When a neutral Mn vacancy (site 2 of 2) in LiMnPO5 (P-1) (32-atom cell) is calculated with DD-RSH-CAM (remark: doubtful: a reported test of magnetic order or of stability may not show what is said of it), the net spin moment of the cell is 1 μB.